Calculated properties

LDA + Kubo-Greenwood on PBEsol geometries run on Ru (P63/mmc, #194), arsenic atoms randomly occupying ruthenium lattice sites, c = 3.1/100 per lattice site, no phonons, direction-averaged finished: ρ0 = 26.2 μΩ cm, concentration-normalised residual resistivity of the defects = 8.4 μΩ cm per % of sites
r2SCAN run on NiAl (Pm-3m, #221), carbon-oxygen complex with each atom occupying its own nickel vacancy in an off-centre position, CsCl-type, 108-site supercell, C–O separation 2.73 Å, lattice-site separation 2.86 Å, no shared host neighbors, C coordinated to 1 Ni and 4 Al, O to 4 Al finished: relaxation volume difference ΔΩ_rel (pair minus sum of isolated defects) = -1.9 Å^3, maximum host-atom displacement = 0.29 Å, Bader charge on C = -2.41 e, nearest C–Ni separation = 1.90 Å, displacement of C from the ideal lattice site = 1.25 Å, Bader charge on O = -1.79 e